r2SCAN+rVV10 predicts that the reaction [C2H4S2]H* + HfCl4 → [C2H4S2]HfCl3* + HCl at a full inhibitor layer of 1,2-ethanedithiol (bound by ethanedithiol + OH* → C2H5S2* + H2O; 3.3 per nm²), less one molecule per cell, on amorphous HfO2 with 6.7 OH per 100 Å² of surface (1.19 nm² supercell) (remark: not checked against measurements; one patch of a glass that a learned potential made) has a transition-state level, with the zero of energy at the separated reactants of -0.14 eV, a barrier height measured from the adsorbed state of 1.15 eV, a reaction energy from the separated reactants to the adsorbed products of -0.67 eV and a ΔE, separated reactants → separated products of -0.07 eV.

optB88-vdW//r2SCAN+rVV10 predicts that the reaction CH3O3S* + H2 → MeSO3H + H* at a full inhibitor layer of methanesulfonic acid (bound by MeSO3H → CH3SO3* + ½ H2; 5.6 per nm²) on bare TiN(100) (1.78 nm² cell) (remark: r2SCAN+rVV10 missed its lab check on layers' densities and losses) has a barrier height measured from the adsorbed state of 2.69 eV, a transition-state level, with the zero of energy at the separated reactants of 2.61 eV, a reaction energy from the separated reactants to the adsorbed products of 2.11 eV, a ΔE, separated reactants → separated products of 3.29 eV and an energy of desorption of the volatile product of 1.18 eV.